Computed values

The neutral In_Cu defect in YCuIn5 [P4/mmm, No. 123] (periodic cell with 28 atoms) was studied in DFT (PBEsol), where its electronic density of states near the Fermi level (within about 0.4 eV) equals 0.386 states/eV per atom.
The neutral V_S defect (site 1 of 4) in Ti2TaMoS8 [Imm2, No. 44] (periodic cell with 24 atoms) was studied in rVV10, where its electronic density of states near the Fermi level (within about 0.4 eV) equals 0.513 states/eV per atom.
Within DFT (PBEsol), the Li_In defect in phi-AgIn2 (1/16 substitution) is found to have an electronic density of states near the Fermi level (within about 0.4 eV) of 0.378 states/eV per atom.
Fe substituting for Ni in SrNi2Zn3 [P6/mmm] (1 in 12) was studied in HSE12s, where its electronic density of states near the Fermi level (within about 0.4 eV) equals 0.401 states/eV per atom, its spin polarization near the Fermi level equals 0.54 %, its net spin magnetisation per cell equals 2.736 μ_B and its largest single-site spin moment (m_max) equals 3.210 μ_B.
Ca2Zn3GaGe4 [P-4m2] was studied in optPBE-vdW, where its electronic density of states near the Fermi level (within about 0.4 eV) equals 0.236 states/eV per atom.
The C_N defect (site 3 of 5) in ordered Hf0.2Zr0.2Ti0.6N [R3m, No. 160] (5% C doping) was studied in MS-PBEl, where its electronic density of states near the Fermi level (within about 0.4 eV) equals 0.356 states/eV per atom.
Sr3Ni4Ge4 [I-43m, No. 217] was studied in optB86b-vdW, where its electronic density of states near the Fermi level (within about 0.4 eV) equals 0.620 states/eV per atom.
A neutral Al-on-Nb antisite (next to 1 Al, 8 Co and 5 Nb) in NbRuCoAl [P4mm] (48-atom cell) was studied in DFT (PBEsol) (remark: not the ground state), where its electronic density of states near the Fermi level (within about 0.4 eV) equals 0.638 states/eV per atom, its spin polarization near the Fermi level equals 4.47 %, its net spin magnetisation per cell equals 5.931 μ_B and its largest single-site spin moment (m_max) equals 1.250 μ_B.
Within DFT (r2SCAN), the neutral V_Au defect (site 4 of 4) in Au4Ga3Sn3 [P3m1, No. 156] (periodic cell with 40 atoms) is found to have an electronic density of states near the Fermi level (within about 0.4 eV) of 0.338 states/eV per atom.
Within DFT (r2SCAN), the neutral S_i defect in CaLa5S8 [I-4, No. 82] (periodic cell with 28 atoms) is found to have an electronic density of states near the Fermi level (within about 0.4 eV) of 0.030 states/eV per atom.
Within hybrid DFT (HSE06), the Mn_Ir defect (site 2 of 2) in Ru3Ir2 [P-6m2, No. 187] (25% Mn doping) is found to have an electronic density of states near the Fermi level (within about 0.4 eV) of 0.676 states/eV per atom.
HgSn3SbAs [P2_1/m, No. 11] was studied in r²SCAN+D3(BJ)-ATM, where its electronic density of states near the Fermi level (within about 0.4 eV) equals 0.432 states/eV per atom.
Within vdW-DF3-opt2, Sr2CaAu2 [P4/mbm, No. 127] is found to have an electronic density of states near the Fermi level (within about 0.4 eV) of 0.598 states/eV per atom.
Within r²SCAN+rVV10, the P_As defect (3-fold site) in As3Se2 [R-3m, No. 166] (1/21 substitution) is found to have an electronic density of states near the Fermi level (within about 0.4 eV) of 0.398 states/eV per atom.
Within r²SCAN+rVV10, the Pd_Pt defect (site 1 of 5) in Pt12InSn3 [P4/mmm, No. 123] (1/24 substitution) is found to have an electronic density of states near the Fermi level (within about 0.4 eV) of 0.409 states/eV per atom.
Within hybrid DFT (HSE06), a neutral La-on-Pt antisite (next to 2 Zn) in La3Pt4Zn4 [C2/m] (33-atom cell) is found to have an electronic density of states near the Fermi level (within about 0.4 eV) of 0.470 states/eV per atom.
The neutral Bi_Sb defect in Pt2BiSb [P-6m2, No. 187] (periodic cell with 32 atoms) was studied in DFT (r2SCAN), where its electronic density of states near the Fermi level (within about 0.4 eV) equals 0.471 states/eV per atom.
A neutral Nb-on-Hf antisite (site 1 of 2) in Hf3NbTi2C6 [C2/m] (24-atom cell) was studied in r²SCAN+SOC, where its electronic density of states near the Fermi level (within about 0.4 eV) equals 0.221 states/eV per atom.
The Zn_Au defect (4-fold site) in BaAu3Ge [C2/m, No. 12] (1/18 substitution) was studied in HISS, where its electronic density of states near the Fermi level (within about 0.4 eV) equals 0.343 states/eV per atom.
Within r²SCAN+SOC, the Ag_Pt defect in Mg4Pt2PdAu [R-3m, No. 166] (1/8 substitution) is found to have an electronic density of states near the Fermi level (within about 0.4 eV) of 0.319 states/eV per atom.
Within vdW-DF, Nb2MoSi2 [P4/mbm, No. 127] is found to have an electronic density of states near the Fermi level (within about 0.4 eV) of 0.637 states/eV per atom.
The Sn_Al defect (4-fold site) in Sr3Pd2Al9 [Immm, No. 71] (5.56% Sn doping) was studied in DFT (r2SCAN), where its electronic density of states near the Fermi level (within about 0.4 eV) equals 0.370 states/eV per atom.
Within MS1, Sc5SiSeS3 [Cm, No. 8] is found to have an electronic density of states near the Fermi level (within about 0.4 eV) of 0.413 states/eV per atom.
The neutral V_La defect in LaPt [Cmcm, No. 63] (periodic cell with 24 atoms) was studied in DFT (r2SCAN), where its electronic density of states near the Fermi level (within about 0.4 eV) equals 0.645 states/eV per atom.